Simulation summary

formula  symmetry  case  method  remark  highest phonon wavenumber at q = 0 (without LO–TO splitting) [cm-1]
LiSr₂NSe  P4/mmm  -  PET-OMAD-S (machine-learned potential)  without LO-TO splitting  502
TlTeS  P1  +0.75% biaxial strain in the (001) plane  DFT-PBEsol  without LO-TO splitting  313